First-principles data

According to RPBE, an ordered alloy with Sb on 1 of 16 Mo sites in Mo (space group Im-3m) (neutral Mo15Sb cell of symmetry Pm-3m) has a mean lattice constant a (of the host's cell) of 3.193 Å.